First-principles data

Li4CoH5 (I4/m) / r2SCAN / heat of formation -0.38 eV atom⁻¹